CsKMn2P2 (cesium potassium manganese phosphide) [P4/nmm]; DFT-r2SCAN; largest atomic moment: 3.90 μB; magnetisation: 0.00 T; lead of parallel spins over the best other order: -437 meV per magnetic atom
CuRhTeSe3 [P21]; DFT-r2SCAN; volume: 20.1 Å³ per atom
PHF2 [P-1]; r2SCAN+D4; density: 2.12 g/cm³; energy above competing phases: 200 meV/atom
tetradymite-type Hf2PTe2; DFT-r2SCAN; bulk modulus: 33 GPa
MnV3O5 (manganese vanadium oxide) [P-1]; r2SCAN+U; energy of formation: -2.32 eV per atom
BaZnO2 (barium zinc oxide) [I-42d]; DFT-r2SCAN; electronic permittivity by r2SCAN: 4.17
Na5Ag2Nb4O8 (sodium silver niobium oxide) [P-3m1]; DFT-r2SCAN; net moment: 0.00 μB per atom
intermetallic LaZnGa [P63mc]; DFT-r2SCAN; bulk modulus: 66 GPa